{"compound": "cubic SnSiO3", "space_group": "No. 221", "method": "DFT (PBE)", "density [g/cm³]": 6.33, "energy above competing phases [meV/atom]": 487, "cohesive energy [eV/atom]": 5.11}
{"compound": "Zr2S3", "space_group": "P6322", "measured": "Zr2S3 (phase not stated): density = 4.29 g/cm³", "method": "DFT (PBE)", "density [g/cm³]": 4.38, "energy above competing phases [meV/atom]": 50, "cohesive energy [eV/atom]": 5.92, "states at Fermi level [per eV per atom]": 0.62}
{"compound": "triclinic Fe7O9F3", "space_group": "No. 1", "method": "r²SCAN+U", "density [g/cm³]": 4.81, "energy above competing phases [meV/atom]": 39}
{"compound": "FeOCl-type TiNBr", "method": "r²SCAN+D4", "density [g/cm³]": 4.25}
{"compound": "monoclinic Zn2Mn2TeO8", "space_group": "No. 12", "method": "DFT (r2SCAN)", "density [g/cm³]": 5.48, "energy above competing phases [meV/atom]": 105, "cohesive energy [eV/atom]": 4.25}
{"compound": "Rb2PtF6", "space_group": "P-3m1", "method": "DFT (r2SCAN)", "density [g/cm³]": 5.45, "cohesive energy [eV/atom]": 3.77}
{"compound": "monoclinic RhIr3Ge2Si2", "space_group": "No. 6", "method": "DFT (r2SCAN)", "density [g/cm³]": 12.39, "energy above competing phases [meV/atom]": 20, "cohesive energy [eV/atom]": 6.07, "states at Fermi level [per eV per atom]": 0.45}
{"compound": "cubic NaBa4Sb3O12", "space_group": "No. 229", "measured": "density = 6.65 g/cm³ (cubic)", "method": "DFT (PBE)", "density [g/cm³]": 6.33, "energy above competing phases [meV/atom]": -12, "cohesive energy [eV/atom]": 4.81}